{"formula": "BHfIr", "sg": "Pnma", "xc": "r2SCAN meta-GGA", "net magnetization [μB per atom]": 0.00}
{"formula": "monoclinic hafnium dioxide", "case": "without spin polarization", "xc": "r2SCAN+U", "enthalpy of formation [eV per atom]": -3.90, "experiment": "HfO2 (monoclinic, P21/c): formation enthalpy -1113 kJ/mol (298 K)"}
{"formula": "BaFe2NaO6", "sg": "P4/mmm", "xc": "r2SCAN meta-GGA", "calculated density [g cm⁻³]": 5.46, "energy relative to the most stable decomposition products [meV per atom]": 133, "crystal binding energy relative to isolated atoms [eV per atom]": 4.70, "density of states at the Fermi level [per eV per atom]": 0.29}
{"formula": "Cu4ZnZr2", "sg": "R-3m", "xc": "r2SCAN meta-GGA", "enthalpy of formation [eV per atom]": -0.16}
{"formula": "F4I2Ru", "sg": "P-1", "xc": "r2SCAN+rVV10", "enthalpy of formation [eV per atom]": -1.35}
{"formula": "F2GaHO", "sg": "Cc", "xc": "HSE06 hybrid DFT", "theoretical band gap [eV]": 6.02}
{"formula": "AsBiPdRb2", "sg": "Ama2", "xc": "r2SCAN meta-GGA", "mean atomic volume [Å³/atom]": 34.6}
{"formula": "GaSc6Zn", "sg": "Fm-3m", "xc": "r2SCAN meta-GGA", "maximum atomic magnetic moment μ_max [μB]": 0.37, "μ0M [T]": 0.20, "abs(P(EF)) [%]": 84, "magnetic energy difference ΔE = E_other − EFM (lowest-energy other order) [meV per magnetic atom]": 32}
{"formula": "BNi3P2Ta3", "sg": "P-62m", "xc": "r2SCAN meta-GGA", "remark": "the magnetic order is undecided", "net magnetization [μB per atom]": 0.05}
{"formula": "CuMnNi3Zn", "sg": "C2", "xc": "r2SCAN meta-GGA", "calculated density [g cm⁻³]": 8.62, "energy relative to the most stable decomposition products [meV per atom]": 102, "crystal binding energy relative to isolated atoms [eV per atom]": 3.86, "density of states at the Fermi level [per eV per atom]": 0.60}
{"formula": "GaPt2Y", "sg": "P6_3/mmc", "xc": "GGA-PBE", "mean atomic volume [Å³/atom]": 19.0}
{"formula": "LuPt", "sg": "Pm-3m", "xc": "GGA-PBE", "mean atomic volume [Å³/atom]": 20.2}